Formula & Space group & Method & Result & experiment \\
\hline
kotulskite (PdTe) & P63/mmc & r²SCAN & density ρ 8.94 g/cm3; E_hull (compound itself excluded from the hull) 23 meV atom⁻¹; cohesive energy 3.54 eV/atom; density of states at the Fermi energy 0.53 per eV per atom & density 9.18 g/cm³ (kotulskite, nickeline type), cohesive energy 626 kJ/mol, or 3.24 eV per atom (heats of formation) \\
NaGe2N3 & Cmc21 & r²SCAN & density ρ 4.78 g/cm3; E_hull (compound itself excluded from the hull) -124 meV atom⁻¹; cohesive energy 4.21 eV/atom & - \\
barium niobium tungsten oxide Ba4Nb2WO12 & R-3m & r²SCAN & density ρ 6.73 g/cm3; E_hull (compound itself excluded from the hull) 16 meV atom⁻¹; cohesive energy 6.41 eV/atom & - \\
orthorhombic barium carbonate & Pnma & r2SCAN+rVV10 & density ρ 4.40 g/cm3; E_hull (compound itself excluded from the hull) -390 meV atom⁻¹; cohesive energy 6.19 eV/atom & density 4.3 g/cm³ (288 K) \\